Simulation summary

Within LAK on r²SCAN geometries, an In atom (bonded to 7 O; 2.66 Å from the defect) at interstitial H (charge +1; as a hydroxyl; nearest metals Ga at 2.4 Å, Ga at 2.5 Å, In at 2.6 Å, In at 2.6 Å and In at 2.7 Å) in amorphous In-Ga oxide (In:Ga = 1:1) (remark: such values missed their lab check, which had only other elements; a learned potential made the glass; the sign means little, as η is near 1) is found to have a C_Q(¹¹⁵In) of -96 MHz.
An In atom (with a share of the trapped electrons; neighbours O at 2.14, 2.21, 2.33 and 2.36 Å; nearest metal Ga at 2.86 Å; 1.87 Å from the defect) at an O vacancy holding one H (charge -1; as H on metal; the missing O was bonded to 2 In and 1 Ga; nearest metals In at 1.9 Å, Ga at 1.9 Å, In at 2.4 Å, Zn at 2.6 Å and Zn at 3.3 Å) in a-In–Ga–Zn–O with cation ratio In:Ga:Zn = 2:1:3 was studied in HSE06 on r²SCAN geometries (remark: such values missed their lab check, which had only other elements; a learned potential made the glass; it may ionize in a larger cell; metals trap two of the electrons, and in HSE06 such forms are almost never as stable as charge +1; the sign means little, as η is near 1), where its C_Q(¹¹⁵In) equals -263 MHz and its electric field gradient asymmetry parameter equals 0.91.